First-principles data

BN in P6$_3$mc, shear displacement of 1/3[-12-10] across the (10-10) slip plane, slip between atomic layers separated by 1.47 Å by LDA on r²SCAN geometries (remark: not checked against measurements) => unstable stacking fault energy γ$_{usf}$ with relaxation only normal to the slip plane 6244 mJ/m²